First-principles data

When adsorbed Si2Cl6 on the Ni-terminated δ-phase Ni2Si(100) slab (lattice parameters b < a < c) with a preadsorbed CH2CHCH2 coverage of 1.9 nm⁻² (surface cell area 1.05 nm²) is calculated with rev-vdW-DF2, the shortest bond from adsorbate Cl to surface Ni is 2.31 Å, the longest Cl-Si bond length within the adsorbate is 2.10 Å and the Si-Si bond length within the adsorbate is 2.35 Å.

When BCl3/Ni(100), clean surface (coverage 1.04 × 10¹⁴ cm⁻², molecular state) is calculated with r2SCAN+rVV10 (remark: at best metastable, as a reacted form is lower in r2SCAN+rVV10), the shortest bond from adsorbate Cl to surface Ni is 2.30 Å, the shortest bond from adsorbate B to surface Ni is 2.04 Å and the largest change in B-Cl bond length on adsorption is 0.165 Å.